Calculated properties

formula, space group, case, theory, result
Zr6Co7Al16, Fm-3m, -, "r²SCAN+DMFT at 600 K with a fixed double counting, paramagnetic", DMFT gap in the paramagnetic phase 0.0 eV; m*/m_band (DMFT) 1.16; largest DMFT instantaneous on-site magnetic moment (z component) 1.35 Bohr magnetons; largest long-lived local moment along one axis in paramagnetic DMFT 0.21 Bohr magnetons
LaCo2Ga, Pmma, "double counting: fixed, bands: pbesol, kelvin: 600", "PBEsol+DMFT at 600 K with a fixed double counting, paramagnetic", DMFT gap in the paramagnetic phase 0.0 eV; m*/m_band (DMFT) 1.67; Sommerfeld constant per formula unit calculated within DMFT 20.9 mJ/(mol K²); largest long-lived local moment along one axis in paramagnetic DMFT 0.52 Bohr magnetons; largest DMFT instantaneous on-site magnetic moment (z component) 1.52 Bohr magnetons
Ti3GaC2, P63/mmc, -, "PBEsol+DMFT at 600 K with a fixed double counting, paramagnetic", DMFT gap in the paramagnetic phase 0.0 eV; m*/m_band (DMFT) 1.11; Sommerfeld constant per formula unit calculated within DMFT 4.9 mJ/(mol K²); instantaneous on-site magnetic moment m_inst (DMFT) 1.532 Bohr magnetons; long-lived local magnetic moment (DMFT) 0.08 Bohr magnetons
GaIr2O6, P42/mnm, "double counting: following, bands: pbesol, kelvin: 600", "PBEsol+DMFT at 600 K, paramagnetic", DMFT gap in the paramagnetic phase 0.0 eV; m*/m_band (DMFT) 1.35; Sommerfeld constant per formula unit calculated within DMFT 12.5 mJ/(mol K²); largest long-lived local moment along one axis in paramagnetic DMFT 0.30 Bohr magnetons; largest DMFT instantaneous on-site magnetic moment (z component) 1.43 Bohr magnetons
TiSb2, I4/mcm, -, "PBEsol+DMFT at 600 K with a fixed double counting, paramagnetic", DMFT gap in the paramagnetic phase 0.0 eV; m*/m_band (DMFT) 1.20; Sommerfeld constant per formula unit calculated within DMFT 1.9 mJ/(mol K²); largest DMFT instantaneous on-site magnetic moment (z component) 1.65 Bohr magnetons; largest long-lived local moment along one axis in paramagnetic DMFT 0.10 Bohr magnetons
Ca6FeSb2, P-62m, "u: 5.9, double counting: fixed, bands: pbesol, kelvin: 600", "PBEsol+DMFT at 600 K with U = 5.9 eV and a fixed double counting, paramagnetic", DMFT gap in the paramagnetic phase 0.0 eV; largest long-lived local moment along one axis in paramagnetic DMFT 2.46 Bohr magnetons; largest DMFT instantaneous on-site magnetic moment (z component) 2.58 Bohr magnetons
TaNiPt2, I4/mmm, "double counting: fixed, bands: r2scan, kelvin: 600", "r²SCAN+DMFT at 600 K with a fixed double counting, paramagnetic", DMFT gap in the paramagnetic phase 0.0 eV; m*/m_band (DMFT) 1.15; largest long-lived local moment along one axis in paramagnetic DMFT 0.07 Bohr magnetons; largest DMFT instantaneous on-site magnetic moment (z component) 0.98 Bohr magnetons
Fe6Ga2B, P-62m, -, "PBEsol+DMFT at 600 K with a fixed double counting, paramagnetic", DMFT gap in the paramagnetic phase 0.0 eV; largest DMFT instantaneous on-site magnetic moment (z component) 2.35 Bohr magnetons; largest long-lived local moment along one axis in paramagnetic DMFT 1.85 Bohr magnetons